| crystal | system | method | remark | log10 of the equilibrium constant at 25 °C |
|---|---|---|---|---|
| aqueous conversion of [TaO(OH)3(H2O)2] and C6H15NO3 into [Ta(C6H12NO3)(OH)2] with elimination of 4 H2O | ligand, in any protonation state: triethanolamine | ωB97M-V/C-PCM//B3LYP-D4 with no outer waters | not checked against measurements, and ωB97M-V/SMD's mean absolute error on binding constants is 9.3 log units | 16.9 |